Simulation summary

According to HISS, the W_In-H complex near the amorphous Al$_2$O$_3$/bixbyite In$_2$O$_3$(001) interface (6.6 Å deep in bixbyite-phase In$_2$O$_3$, relative to interface 1) (remark: one site in one model; one charge is only metastable; the passivant doesn't stay bonded at the defect; the same calculation in HSE06 missed its lab check) has a charge-transition level (+3/+2) above the valence band edge of bixbyite In$_2$O$_3$ of 3.69 eV, a charge-transition level (+3/+1) above the valence band edge of bixbyite In$_2$O$_3$ of 3.68 eV and a charge-transition level (+2/+1) above the valence band edge of bixbyite In$_2$O$_3$ of 3.66 eV.